Calculated properties

compound & space group & system & method & remark & result \\
\hline
Ti & P6$_{3}$/mmc & Ni substituting for Ti at the unstable stacking fault for 1/3[-12-10] slip on (10-10) & RPBE on r2SCAN geometries & not checked against measurements & segregation energy at the site closest to the fault plane (negative = bound) 0.063 eV; segregation energy at the lowest-energy site near the fault (negative = bound) -0.410 eV \\
Zr substituting for one Si atom in the top layer of the Co/Si-terminated CoSi(100) surface & - & - & RPBE on rescaled rev-vdW-DF2 geometries & the same calculation in rev-vdW-DF2 missed its lab check on pure metals & impurity segregation energy, E(this site) − E(same site type 4.4 Å deep) -1.30 eV \\
single Co dopant replacing a host atom 3.0 Å under the Ru(10-10) surface & - & - & rev-vdW-DF2 & this method missed its lab check on pure metals; its moment differs between functionals, so its structure may too; a lower magnetic state may have been missed; reference state: its moment differs between functionals, so its structure may too; reference state: a lower magnetic state may have been missed & impurity segregation energy, E(this site) − E(same site type 4.6 Å deep) 0.08 eV \\
SiC & P6$_{3}$mc & substitutional S on the Si site at the (6,2) double Shockley stacking fault on the (0001) plane, 4H polytype, Zhdanov numbers counted towards the Si face, charge 0 & PBEsol on rescaled r2SCAN geometries (VASP) & not checked against measurements; a lower structure may be missing & E$_{seg}$ (site nearest the SF plane vs. bulk k site, negative = bound) -0.158 eV; segregation energy (on the site near the fault that is lowest in r2SCAN, but not in this method, negative if bound, from the bulk's cubic site) -0.156 eV \\